DFT (PBEsol) predicts that cubic LiTiRhPb in F-43m, cubic has a mean atomic volume of 16 Å³/atom.
rev-vdW-DF2 gives trigonal ZnHfN2 in P3m1, trigonal (+3% uniaxial deformation along [0001]) a mean atomic volume of 12 Å³/atom.
r2SCAN meta-GGA predicts that tetragonal BaLi2AgZn in I4mm, tetragonal (remark: without LO-TO splitting) has a highest-frequency Γ mode without LO–TO splitting of 283 cm-1.
DFT (PBEsol) predicts that Be2Au in Fd-3m has an average DOS within approximately ±0.2 eV of the Fermi level of 0.129 states/eV per atom, an intraband plasma frequency ωp (isotropic average) of 6.020 eV and an orientationally averaged ρλ figure of merit of 14.90 10⁻¹⁶ Ω m².
r²SCAN+SOC predicts that Au5Cd in P-62m has an average DOS within approximately ±0.2 eV of the Fermi level of 0.273 states/eV per atom.
DFT-LDA predicts that hexagonal LaCu2Si3 in P6/mmm, hexagonal has a calculated band gap Eg of 0.0 eV.
DFT (PBEsol) gives trigonal In2Ga2PAs3 in P3m1, trigonal (+2.4% uniaxial deformation along [0001]) a frequency of the lowest Γ-point optical mode (negative values denote imaginary frequencies) of 38.52 cm-1.
rVV10 predicts that orthorhombic MoAl in Pmma, orthorhombic has an average DOS within approximately ±0.2 eV of the Fermi level of 0.614 states/eV per atom and an average Fermi velocity of 5.106 10⁵ m/s.
rVV10 predicts that ICl3 in P-1 (at 4 GPa) has a calculated band gap Eg of 1.0 eV.
mBEEF gives orthorhombic Cs2PdSe2 in Immm, orthorhombic (at the lattice parameters of Cs2PdS2) a calculated band gap Eg of 1.4 eV.
DFT-LDA predicts that tetragonal BaZn2GeSi in I4mm, tetragonal has a mean atomic volume of 20 Å³/atom.
BEEF-vdW gives tetragonal CsCaAs in P4/nmm, tetragonal a mean atomic volume of 39 Å³/atom.